Simulation summary

[HSE06] hexagonal La2O3 (No. 164), N_{O}, in its lowest form at each charge (remark: its two charges lie on unlike sites or axes; not checked against measurements): (0/-) CTL above the VBM = 2.32 eV, pressure derivative of the (0/-1) level position above the valence-band maximum = 0 meV/GPa, pressure coefficient of EC − ε(0/-1) = 5 meV/GPa
[optB88-vdW//rev-vdW-DF2] BH3(a) → BH2(a) + H(a) on the Mo(110) surface with a preadsorbed chlorine density of 5.3 atoms/nm², 1.12 nm² cell (remark: not checked against measurements; the layer rearranges into a higher form than its reference, and a lower one may exist): ΔrE for separately adsorbed species = -0.26 eV
[r²SCAN] Sn on Ga's site with added H near the interface of amorphous Al2O3 on amorphous InGa3Zn2O8, 0.7 Å into the amorphous InGa3Zn2O8 from interface 1 (remark: one site in one model; the glass itself may hold the carrier; an unsure charge correction; the same calculation in HSE06 missed its lab check): (+2/0) charge transition level above the VBM of amorphous InGa3Zn2O8 = 1.70 eV
[ωB97M-V//ωB97X-D3(BJ)] gas-phase ligand-exchange reaction WF6 + BCl3 → WClF5 + BCl2F (remark: not checked against measurements): TS enthalpy at 298 K relative to separated reactants (singlet pathway, step 2 of 2) = 59.2 kJ mol⁻¹